{"formula": "Ba6 S5 Te1", "sg": "No. 12", "case": "shear strain of +6.75% between the [001] and [010] directions", "xc": "PET-MAD-S 1.6 (machine-learned potential)", "elastic strain energy [meV atom⁻¹]": 11.84, "shear stress [GPa]": 1.638}
{"formula": "O2 Sr1", "sg": "No. 71", "case": "[100] axis strained by +2%, remaining dimensions unchanged", "xc": "MACE-MPA-0+D3(BJ) (machine-learned potential)", "elastic strain energy [meV atom⁻¹]": 2.476, "tension-positive uniaxial stress [GPa]": 2.499}
{"formula": "palladinite (PdO)", "case": "+1% strain applied along the [001] axis", "xc": "optB86b-vdW", "elastic strain energy [meV atom⁻¹]": 0.632, "tension-positive uniaxial stress [GPa]": 1.723}
{"formula": "Ba1 Cu2 Ge1 Se4", "sg": "No. 23", "case": "-1.5% (001) biaxial strain", "xc": "r²SCAN+rVV10", "elastic strain energy [meV atom⁻¹]": 2.809, "⟨σ_∥⟩ (tension positive) [GPa]": -1.185}